Crystal  Symmetry  System  Method  Remark  Result
TiSi2 (titanium disilicide)  Fddd  C54 structure, axes b < a < c, uniaxial compression along [100], other stresses relaxed  r2SCAN  -  transverse strain ε_⊥ orthogonal to [010] and the load under an applied compressive strain of 0.8% 0.0 %; transverse strain ε_⊥ orthogonal to [010] and the load under an applied compressive strain of 2% 0.1 %; transverse strain ε_⊥ orthogonal to [010] and the load under an applied compressive strain of 4% 0.2 %; transverse strain ε_⊥ orthogonal to [010] and the load under an applied compressive strain of 6% 0.4 %; transverse strain ε_⊥ orthogonal to [010] and the load under an applied compressive strain of 8% 0.5 %; transverse strain ε_⊥ orthogonal to [010] and the load under an applied compressive strain of 10% 0.9 %
Cu (copper)  Fm-3m  ordered alloy with lead at a site fraction x = 1/16 on the copper sublattice, Cu15Pb (neutral, Im-3m), loaded in tension along [110] with the transverse and shear stresses relaxed  r2SCAN  -  transverse strain along [001] at 1% tensile strain -0.9 %; transverse strain along [001] at 2.5% tensile strain -2.2 %; transverse strain along [001] at 5% tensile strain -4.6 %; transverse strain along [001] at 6.2% tensile strain -6.0 %; transverse strain along [001] at 6.8% tensile strain -6.6 %; transverse strain along [001] at 7.5% tensile strain -7.4 %
Ge (germanium)  Fd-3m  ordered alloy with silicon at a site fraction x = 1/16 on the germanium sublattice, neutral Ge15Si supercell, space group R3m, uniaxial tension along [111], all other stress components relaxed  r2SCAN  -  transverse strain along [1-10] at 15% tensile strain -1.2 %; transverse strain along [1-10] at 17.5% tensile strain -1.4 %; transverse strain along [1-10] at 20% tensile strain -1.5 %
Pt (platinum)  Fm-3m  under uniaxial tension along [100], all other stress components relaxed  r2SCAN  a lower, probably false magnetic state was set aside; past the first instability in r2SCAN  strain perpendicular to both the pulling direction and [010] at 22.5% axial extension -5.7 %; strain perpendicular to both the pulling direction and [010] at 25% axial extension -6.0 %; strain perpendicular to both the pulling direction and [010] at 27.5% axial extension -6.4 %; strain perpendicular to both the pulling direction and [010] at 30% axial extension -6.7 %; strain perpendicular to both the pulling direction and [010] at 32.5% axial extension -6.9 %; strain perpendicular to both the pulling direction and [010] at 35% axial extension -7.2 %
GaAs (gallium(III) arsenide)  F-43m  ordered alloy with bismuth at a site fraction x = 1/8 on the arsenic sublattice, neutral Ga8As7Bi supercell, space group F-43m, uniaxial tension along [111], all other stress components relaxed  r2SCAN  -  strain perpendicular to both the pulling direction and [1-10] at 15% axial extension -1.4 %; strain perpendicular to both the pulling direction and [1-10] at 16.2% axial extension -1.4 %; strain perpendicular to both the pulling direction and [1-10] at 17.5% axial extension -1.4 %
CuAl2  I4/mcm  C16 structure, in tension along [100], other stresses relaxed  r2SCAN  -  strain perpendicular to both the pulling direction and [010] at 9.4% axial extension -0.7 %; strain perpendicular to both the pulling direction and [010] at 10% axial extension -0.8 %; strain perpendicular to both the pulling direction and [010] at 11.2% axial extension -0.8 %; strain perpendicular to both the pulling direction and [010] at 11.9% axial extension -0.7 %; strain perpendicular to both the pulling direction and [010] at 12.5% axial extension -0.3 %
CuPd intermetallic  Pm-3m  under uniaxial tension along [111], all other stress components relaxed  r2SCAN  past the first instability in r2SCAN  strain perpendicular to both the pulling direction and [1-10] at 25% axial extension -6.0 %
TiN (titanium mononitride)  Fm-3m  ordered alloy with fluorine at a site fraction x = 1/8 on the nitrogen sublattice, neutral Ti8N7F cell of symmetry Fm-3m, in tension along [100], other stresses relaxed  r2SCAN  -  strain perpendicular to both the pulling direction and [010] at 1% axial extension -0.2 %; strain perpendicular to both the pulling direction and [010] at 2.5% axial extension -0.5 %; strain perpendicular to both the pulling direction and [010] at 5% axial extension -0.9 %; strain perpendicular to both the pulling direction and [010] at 7.5% axial extension -1.3 %; strain perpendicular to both the pulling direction and [010] at 10% axial extension -1.7 %; strain perpendicular to both the pulling direction and [010] at 12.5% axial extension -2.1 %
Cu3Sn  Pmmn  D0a structure, axes b < c < a, in tension along [001], other stresses relaxed  r2SCAN  -  strain perpendicular to both the pulling direction and [100] at 1% axial extension -0.4 %; strain perpendicular to both the pulling direction and [100] at 2.5% axial extension -1.0 %; strain perpendicular to both the pulling direction and [100] at 5% axial extension -1.9 %; strain perpendicular to both the pulling direction and [100] at 7.5% axial extension -2.7 %; strain perpendicular to both the pulling direction and [100] at 10% axial extension -3.4 %; strain perpendicular to both the pulling direction and [100] at 12.5% axial extension -4.2 %
Sn (elemental tin)  I4_1/amd  white-tin structure type, loaded in tension along [110], other stresses relaxed  r2SCAN  -  transverse strain along [001] at 1% tensile strain -0.3 %; transverse strain along [001] at 2.5% tensile strain -0.7 %; transverse strain along [001] at 5% tensile strain -1.3 %; transverse strain along [001] at 7.5% tensile strain -1.8 %; transverse strain along [001] at 10% tensile strain -2.3 %; transverse strain along [001] at 12.5% tensile strain -2.7 %
GaP  P63mc  wurtzite structure, in tension along [0001], other stresses relaxed  r2SCAN  -  transverse strain along [2-1-10] at 15% tensile strain -1.1 %; transverse strain along [2-1-10] at 16.2% tensile strain -1.1 %; transverse strain along [2-1-10] at 17.5% tensile strain -1.1 %
BAs (boron monoarsenide)  F-43m  [111] tensile test at a constant confining pressure of 8 GPa, other stresses relaxed, stress and strain measured from the hydrostatically compressed state  r2SCAN  -  transverse strain along [1-10] at 1% tensile strain -0.1 %; transverse strain along [1-10] at 2.5% tensile strain -0.3 %; transverse strain along [1-10] at 5% tensile strain -0.5 %; transverse strain along [1-10] at 7.5% tensile strain -0.7 %; transverse strain along [1-10] at 10% tensile strain -0.8 %; transverse strain along [1-10] at 12.5% tensile strain -0.9 %
Os (osmium)  P6_3/mmc  under uniaxial tension along [2-1-10], all other stress components relaxed  r2SCAN  -  transverse strain along [0001] at 13.8% tensile strain -3.2 %; transverse strain along [0001] at 15% tensile strain -3.6 %
SiC (carborundum)  F-43m  under uniaxial tension along [210], all other stress components relaxed  r2SCAN  -  transverse strain along [001] at 1% tensile strain -0.3 %; transverse strain along [001] at 2.5% tensile strain -0.7 %; transverse strain along [001] at 5% tensile strain -1.5 %; transverse strain along [001] at 7.5% tensile strain -2.2 %; transverse strain along [001] at 10% tensile strain -3.0 %; transverse strain along [001] at 12.5% tensile strain -3.8 %
Ru (ruthenium metal)  Fm-3m  under uniaxial compression along [100], all other stress components relaxed  r2SCAN  run without spin, though a magnetic state lies lower at the highest stress; past the first instability in r2SCAN  transverse strain ε_⊥ orthogonal to [010] and the load under an applied compressive strain of 10% 3.9 %; transverse strain ε_⊥ orthogonal to [010] and the load under an applied compressive strain of 12% 4.9 %; transverse strain ε_⊥ orthogonal to [010] and the load under an applied compressive strain of 14% 6.2 %; transverse strain ε_⊥ orthogonal to [010] and the load under an applied compressive strain of 14.5% 6.6 %; transverse strain ε_⊥ orthogonal to [010] and the load under an applied compressive strain of 15% 7.0 %; transverse strain ε_⊥ orthogonal to [010] and the load under an applied compressive strain of 15.5% 7.4 %
SrF2  Fm-3m  fluorite-type structure, in tension along [100], other stresses relaxed  r2SCAN  past the first instability in r2SCAN  strain perpendicular to both the pulling direction and [010] at 47.5% axial extension -1.7 %; strain perpendicular to both the pulling direction and [010] at 50% axial extension -1.1 %; strain perpendicular to both the pulling direction and [010] at 52.5% axial extension -0.5 %; strain perpendicular to both the pulling direction and [010] at 55% axial extension 0.2 %; strain perpendicular to both the pulling direction and [010] at 57.5% axial extension 0.9 %; strain perpendicular to both the pulling direction and [010] at 60% axial extension 1.7 %